Simulation summary

| formula | space group | case | experiment | theory | result |
|---|---|---|---|---|---|
| BeZn2S3 | R3m | - | - | DFT (r2SCAN) | directionally averaged lattice thermal conductivity κL at 300 K 18.06 W/(m·K); lattice thermal conductivity perpendicular to the c axis at 300 K 19.20 W/(m·K); c-axis phonon thermal conductivity κph at T = 300 K 15.79 W/(m·K); Tr(κL)/3 at 300 K with zero isotopic mass variance 19.17 W/(m·K) |
| zirconium(IV) sulfide | C2/m, no. 12 | - | ZrS2 (P-3m1): thermal conductivity = 2.22 W/(m K) | PET-OMAD-S (machine-learned potential) | directionally averaged lattice thermal conductivity κL at 300 K 2.866 W/(m·K); Tr(κL)/3 at 300 K with zero isotopic mass variance 2.881 W/(m·K) |
| B3As2Sb | I-4m2, no. 119 | - | - | PET-OMAD-S (machine-learned potential) | directionally averaged lattice thermal conductivity κL at 300 K 207.1 W/(m·K); lattice thermal conductivity perpendicular to the c axis at 300 K 248.8 W/(m·K); Tr(κL)/3 at 300 K with zero isotopic mass variance 232.0 W/(m·K) |
| luzonite-type In3GaAs4 | P-43m | - | Ga0.25In0.75As (alloy, F-43m): thermal conductivity = 0.08 W/(cm K) (polycrystal, 300 K) | PET-MAD-S 1.6 (machine-learned potential) | directionally averaged lattice thermal conductivity κL at 300 K 16.00 W/(m·K); Tr(κL)/3 at 300 K with zero isotopic mass variance 16.04 W/(m·K) |
| ordered Mg0.75Zn0.25O | Cmmm, no. 65 | at p = 6 GPa | - | PET-MAD-S 1.6 (machine-learned potential) | directionally averaged lattice thermal conductivity κL at 300 K 23.72 W/(m·K); Tr(κL)/3 at 300 K with zero isotopic mass variance 25.11 W/(m·K) |
| ringwoodite (magnesium orthosilicate) | - | - | Mg2SiO4 (forsterite, Pnma): thermal conductivity = 3.3 W/(m K) (ceramic) | DFT (r2SCAN) | directionally averaged lattice thermal conductivity κL at 300 K 35.81 W/(m·K); Tr(κL)/3 at 300 K with zero isotopic mass variance 37.06 W/(m·K) |
| Mg4ZnO5 | C2/m | - | - | DFT (r2SCAN) | directionally averaged lattice thermal conductivity κL at 300 K 16.92 W/(m·K); Tr(κL)/3 at 300 K with zero isotopic mass variance 17.62 W/(m·K) |
| Cd3S2Te | Imm2, no. 44 | - | - | PET-OMAD-S (machine-learned potential) | directionally averaged lattice thermal conductivity κL at 300 K 5.570 W/(m·K); Tr(κL)/3 at 300 K with zero isotopic mass variance 5.685 W/(m·K) |